InAlSb2 (space group Pm), point defect Sn_In (site 3 of 3), 1 of 12 replaced by vdW-DF3-opt2 (remark: doubtful: it includes the strain energy of another functional's geometry) -> substitution energy 0.54 eV
Cu3Au-type CrPt3, point defect Zr_Cr, 1 of 8 replaced by r2SCAN-L (remark: doubtful: it includes the strain energy of another functional's geometry) -> substitution energy -2.95 eV
2H-MoTe2, point defect As_Mo, 1 of 8 replaced by PET-OMat-S (machine-learned potential) (remark: doubtful: it includes the strain energy of another functional's geometry) -> substitution energy 2.66 eV
RaB2SnO6 (space group R-3), point defect P_O, 1 of 18 replaced by r2SCAN+D3(BJ) (remark: doubtful: it includes the strain energy of another functional's geometry) -> substitution energy 6.39 eV
Mg3Cd3S5Se (space group Pm), point defect Al_Mg (site 3 of 3), 1 of 6 replaced by HSE06 hybrid DFT (remark: doubtful: it includes the strain energy of another functional's geometry) -> substitution energy 2.34 eV
CaAl2O4 (space group P21/m), vanadium on the calcium site, 1 of 4 replaced by HSE06 hybrid DFT -> substitution energy 2.57 eV
PtNi3Cu2Al4 (space group P3m1), point defect Ga_Al (next to 3 Al, 2 Ni and 3 Pt), 1 of 16 replaced by HSE06 hybrid DFT (remark: doubtful: it includes the strain energy of another functional's geometry) -> substitution energy 0.41 eV
CaZnO2 (space group P3121), point defect Ag_Zn, 1 of 9 replaced by SOGGA11 (remark: doubtful: it includes the strain energy of another functional's geometry) -> substitution energy 3.39 eV
Ga2Al4N3As3 (space group P3m1), Si substituting for Al (next to 4 As), 1 in 12 by PET-MAD-S 1.6 (machine-learned potential) -> substitution energy 0.67 eV
CdHg2Te3 (space group P3m1), point defect Ga_Hg (site 3 of 4), 1 of 12 replaced by SOGGA (remark: doubtful) -> substitution energy 0.15 eV
Hf2PtGa2 (space group C2/m), point defect Zr_Hf (10-fold site), 1 of 12 replaced by optB88-vdW (remark: doubtful: it includes the strain energy of another functional's geometry) -> substitution energy -0.04 eV
Ta3V2C5 (space group C2/m), point defect P_C (next to 3 Ta and 3 V), 1 of 15 replaced by PET-OMat-S (machine-learned potential) -> substitution energy 0.83 eV